EAM (force field) predicts that the (110) surface of Ta5Cu in C2/m (9.6 Å film) has a surface energy of 2.43 J/m2. DFT (PBEsol) predicts that a neutral Ge vacancy (site 2 of 2) in HfTiGe2O8 in P2 (24-atom cell, from the pure elements) has a formation energy of 11.07 eV.